Calculated properties

formula	space group	system	theory	calculated bandgap energy [eV]
ordered CdBe$_2$Se$_{1.5}$Te$_{1.5}$	P3m1	-	MS-B86bl	0.79
Ga$_4$CuIr$_3$La$_2$	P$\bar{4}$m2	-1% (110) biaxial strain	optPBE-vdW	0.00
InTlCl$_6$	C2	-3.6% (001) biaxial strain	DFT (LDA)	2.46
ordered CsCd$_{0.5}$Zn$_{0.5}$F$_3$	I4/mmm	-	DFT-HSE06	5.63